a-SiO2 terminated by OH at an areal density of 4.1 nm⁻², band of the C-H stretch of CH bonded to two C (5 modes per cell) at the reacting site after the step O-H* + SiPh(OMe)3 → O-SiPh(OMe)2* + MeOH, 1.5 nm² cell
functional: PBEsol
remark: not checked against measurements; one small patch, and a learned potential made the glass; the product may have lower forms; rough, from few k-points
IR intensity per cell summed over both in-plane directions: 17 km/mol

H-terminated Si(110) (apart from the reaction site), band of the antisymmetric deformation of SiH3 bonded to Si (2 modes per cell) at the reacting site after the step Si2H6(g) → Si2H5* + H* (at two bonded surface atoms (bare Ge and bare Ge)), 1.3 nm² cell
functional: r2SCAN+rVV10
remark: not checked against measurements; this method's intensities are noisy on Si and Ge, and weak ones by twofold or more; the product may have lower forms
IR band intensity per simulation cell (electric field along the surface normal): 49 km/mol

β-Si3N4(0001) with 6.0 NH2 and 6.0 NH per nm², band of the rock of CH3 bonded to N (the 2nd highest in wavenumber of 4 such; one mode per cell) at the reacting site after the step N-H* + SiMe2(NMe2)2 → N-SiMe2(NMe2)* + HNMe2, 1.5 nm² cell
functional: PBEsol
remark: not checked against measurements; the product may have lower forms
IR band intensity per simulation cell (electric field along the surface normal): 0.9 km/mol